First-principles data

| Formula | Space group | Case | Functional | Remark | Formation energy [eV per atom] |
|---|---|---|---|---|---|
| intermetallic SrPdSn₃ | I4mm, no. 107 | - | DFT-PBEsol | - | -0.63 |
| Rb2PdPtO4 | C2 | C2 order | WC | doubtful: it includes the strain energy of another functional's geometry | -1.00 |